{"formula": "sapphire (alumina)", "case": "Pt-on-Al substitution, in its lowest form at each charge", "xc": "DFT-HSE06", "remark": "not checked against measurements", "formation energy change ΔE_form at the VBM for defect charge +1 and a -1.5% hydrostatic change in cell volume [meV]": 162, "formation energy change ΔE_form at the VBM for defect charge +1 and a +1.5% hydrostatic change in cell volume [meV]": -155, "formation energy at -2% (001) biaxial strain relative to the unstrained crystal, charge state +1, Fermi level at the valence band maximum [meV]": 397, "formation energy at +2% (001) biaxial strain relative to the unstrained crystal, charge state +1, Fermi level at the valence band maximum [meV]": -180, "formation energy at -1% strain under [100] uniaxial stress relative to the unstrained crystal, charge state +1, energetically most favourable orientation, Fermi level at the valence band maximum [meV]": 71, "formation energy at +1% strain under [100] uniaxial stress relative to the unstrained crystal, charge state +1, energetically most favourable orientation, Fermi level at the valence band maximum [meV]": -30}